{"compound": "LaRh6In5", "space_group": "Cmmm", "method": "DFT (r2SCAN)", "color coordinate L*": 77, "a* value": 0.00, "CIELAB b* (+ yellow, − blue)": 0.00, "CIE 1976 a,b chroma": 0.00}
{"compound": "Sc2Pd6B", "space_group": "P4/mmm", "method": "DFT (r2SCAN)", "volume [Å³/atom]": 15}
{"compound": "SrSi6N8", "space_group": "Imm2", "method": "DFT (r2SCAN)", "formation energy per atom [eV per atom]": -1.3}
{"compound": "BaNi(SeO3)2", "space_group": "C2/c", "method": "r2SCAN+U", "mean atoms-in-molecules (AIM) charge on Ba [e]": 1.70, "mean atoms-in-molecules (AIM) charge on Ni [e]": 1.30, "mean atoms-in-molecules (AIM) charge on Se [e]": 2.04, "mean atoms-in-molecules (AIM) charge on O [e]": -1.18}
{"compound": "In5Sn2Bi5", "space_group": "C2/m", "method": "r2SCAN+rVV10", "Re(ε) at 633 nm": -28, "optical dielectric constant (imaginary part, 633 nm)": 24}
{"compound": "RbAsSe2", "space_group": "C2/c", "method": "r2SCAN+rVV10", "hole effective mass along the b axis [m_0]": 1.1, "effective mass of holes at 5° to the ab-plane normal [m_0]": 2.5, "valence-band hole effective mass at an angle of 5° to a [m_0]": 18}
{"compound": "Hg2GeSiP4", "space_group": "I-4", "method": "DFT (r2SCAN)", "electron band mass [m_0]": 0.12}
{"compound": "CoNi7", "space_group": "P-6m2", "method": "DFT (r2SCAN)", "net magnetization [μ_B/atom]": 0.9}